DFT results

Crystal	System	Functional	Remark	¹⁷O quadrupolar coupling constant C_Q [MHz]	Electric field gradient asymmetry parameter
InGaZnO4 in the amorphous state	O atom (bonded to 1 In, 1 Ga and 1 Zn; 3.06 Å from the defect) at interstitial H (charge +1; as a hydroxyl; nearest metals Zn at 2.3 Å, Zn at 2.3 Å, Zn at 2.6 Å, Zn at 2.6 Å and In at 2.8 Å)	r²SCAN	such values missed their lab check; a learned potential made the glass	3.79	0.63